Simulation summary

We ran r²SCAN+D3(BJ) on Mo incorporated on the P sublattice (MoP) in PH4I (space group P4/nmm, #129) (1 in 8) and found that its substitution energy E_sub is 4.02 eV.
We ran r²SCAN on Mo incorporated on the Cr sublattice (MoCr) in scheelite-type CrSrO4 (1 in 4) and found that its substitution energy E_sub is -1.29 eV.
When Cd substituting for Al in Nb2Cr3Al (space group R-3m) (1 in 4) is calculated with r²SCAN, the substitution energy E_sub is 2.53 eV.
We ran LDA on Fe incorporated on the Cu sublattice (FeCu) in stannite SnCdCu2S4 (1 in 8) (remark: doubtful: it includes the strain energy of another functional's geometry) and found that its substitution energy E_sub is 1.03 eV.
We ran r²SCAN+rVV10 on Mn incorporated on the Ti sublattice (MnTi) (site 1 of 2) in Ti4SrO8 (space group R-3m, #166) (1 in 8) (remark: doubtful: the cells may be in different spin or electronic states, so their differences needn't come from the stated change) and found that its substitution energy E_sub is 2.09 eV.
We ran HSE on Pb incorporated on the Ir sublattice (PbIr) in rutile-type IrO2 (1 in 8) and found that its substitution energy E_sub is 1.12 eV.
When Sc incorporated on the Zr sublattice (ScZr) in PdIr2Zr (space group P4/mmm, #123) (1 in 8) is calculated with PET-OMat-S (machine-learned potential), the substitution energy E_sub is 0.35 eV.
When Hf incorporated on the Nb sublattice (HfNb) in Nb2Ge (space group I4/mcm, #140) (1 in 16) is calculated with GGA-PBEsol, the substitution energy E_sub is -0.47 eV.
When Pt incorporated on the Ni sublattice (PtNi) in GaNi2O4 (space group I4_1/amd, #141) (1 in 8) is calculated with r²SCAN, the substitution energy E_sub is 1.12 eV.
When Mg substituting for Fe in Cs4Fe2O5 (space group C2/c) (1 in 8) is calculated with HSE (remark: not the ground state; doubtful: it includes the strain energy of another functional's geometry), the substitution energy E_sub is 0.01 eV.
We ran r²SCAN on Mn incorporated on the Si sublattice (MnSi) in tetragonal SiS2 (space group I-42d, #122) (1 in 8) (remark: doubtful) and found that its substitution energy E_sub is 1.51 eV.
We ran GGA-PBEsol on Br incorporated on the S sublattice (BrS) in Ag3SF2 (space group C2/m, #12) (1 in 5) and found that its substitution energy E_sub is -0.18 eV.
We ran MACE-MPA-0 (machine-learned potential) on Ni incorporated on the Cu sublattice (NiCu) in SnCuBa (space group P-6m2, #187) (1 in 8) and found that its substitution energy E_sub is 0.03 eV.
We ran GGA-PBEsol on substitutional Gd (GdTa) in Ta (space group Im-3m, #229) (1 in 32) and found that its substitution energy E_sub is 1.71 eV.
We ran HSE06+D3(BJ) on As substituting for S (site 1 of 6) in NbWMoS6 (space group P3m1) (1 in 24) and found that its substitution energy E_sub is 2.39 eV.
We ran HSE on Si incorporated on the Ge sublattice (SiGe) in Ta2Ge (space group Pnma, #62) (1 in 8) and found that its substitution energy E_sub is -0.59 eV.